| formula | system | theory | remark | result |
|---|---|---|---|---|
| near-interfacial V_O in model 2 of an amorphous SiO2/InGaZnO4 bilayer, both layers amorphous | 0.4 angstroms inside the SiO2 (amorphous) from interface 1 | TASK | one site in one model; includes a wider rearrangement of the stack; the same calculation in HSE06 missed its lab check | thermodynamic transition level ε(+2/0) relative to the valence band maximum of amorphous InGaZnO4 0.81 eV |
| oxygen vacancy (V_O) close to the interface between amorphous Al2O3 and amorphous InGaZnO4 | 1.6 angstroms inside the InGaZnO4 (amorphous) from interface 2 | hybrid DFT (HSE06) | one site in one model; one charge is only metastable; the glass itself may hold the carrier; includes a wider rearrangement of the stack; a lower structure may be missing; this method missed its lab check | thermodynamic transition level ε(+2/+1) relative to the valence band maximum of amorphous InGaZnO4 3.30 eV; thermodynamic transition level ε(+2/0) relative to the valence band maximum of amorphous InGaZnO4 2.76 eV |
| O vacancy with 2 added F atoms near the amorphous HfO2/amorphous InGaZnO4 interface | 0.0 angstroms inside the HfO2 (amorphous) from interface 1 | HISS | one site in one model; a metastable level in HSE06; includes a wider rearrangement of the stack; the same calculation in HSE06 missed its lab check | thermodynamic transition level ε(+2/+1) relative to the valence band maximum of amorphous InGaZnO4 2.59 eV; thermodynamic transition level ε(+1/0) relative to the valence band maximum of amorphous InGaZnO4 1.73 eV |